{"formula": "AuPt4Mg5", "sg": "P4/mmm, No. 123", "case": "(100)-oriented surface, terminated by 5 Mg, with Pt4Au beneath and, on the other side, Pt4Au-terminated, with 5 Mg beneath", "xc": "r²SCAN", "γ_avg [J m-2]": 1.76, "mean surface stress (f_xx + f_yy)/2 (tension positive) [N/m]": 0.9}
{"formula": "Co16Nb6Si7 G phase", "case": "(111)-oriented surface, terminated by 3 Si, with Co beneath and, on the other side, Co-terminated, with 3 Co beneath", "xc": "r²SCAN", "γ_avg [J m-2]": 2.68, "mean surface stress (f_xx + f_yy)/2 (tension positive) [N/m]": 2.0}
{"formula": "brownmillerite-type GaMnSr2O5", "case": "(110)-oriented surface, terminated by a half-occupied layer of Mn, with SrO beneath", "xc": "r2SCAN+U", "γ_avg [J m-2]": 1.15, "filled surface-state level above E_v [eV]": 0.31, "mean surface stress (f_xx + f_yy)/2 (tension positive) [N/m]": 0.6}
{"formula": "TlMgY", "sg": "P-62m, No. 189", "case": "(11-21)-oriented surface, terminated by a half-occupied layer of MgTl, with Y beneath and, on the other side, terminated by a half-occupied layer of MgTl, with 2 Tl beneath", "xc": "r²SCAN", "γ_avg [J m-2]": 1.14, "mean surface stress (f_xx + f_yy)/2 (tension positive) [N/m]": 0.9}
{"formula": "AlCoFe", "sg": "P3m1, No. 156", "case": "(0001)-oriented surface, terminated by a half-occupied layer of Co, with Al beneath", "xc": "r²SCAN", "γ_avg [J m-2]": 2.33, "mean surface stress (f_xx + f_yy)/2 (tension positive) [N/m]": 2.1}
{"formula": "cubic Laves phase Cu2Mg", "case": "(111)-oriented surface, terminated by a half-occupied layer of Mg, with Cu beneath and, on the other side, terminated by a half-occupied layer of Mg, with 3 Cu beneath", "xc": "r²SCAN", "γ_avg [J m-2]": 1.43, "mean surface stress (f_xx + f_yy)/2 (tension positive) [N/m]": 0.8}
{"formula": "ScZn2SbO6", "sg": "R3, No. 146", "case": "(10-17)-oriented surface, terminated by O (out of ScO), with Zn and O beneath and, on the other side, O-terminated, with Sc (out of ScO) and O beneath", "xc": "r²SCAN", "γ_avg [J m-2]": 1.47, "mean surface stress (f_xx + f_yy)/2 (tension positive) [N/m]": 0.2}
{"formula": "Mn4Al11", "sg": "P-1", "case": "(100) surface, ending in Al over Al and 2 Al and, on the other side, ending in Al over 2 Al", "xc": "r²SCAN", "γ_avg [J m-2]": 1.54, "mean surface stress (f_xx + f_yy)/2 (tension positive) [N/m]": 0.4}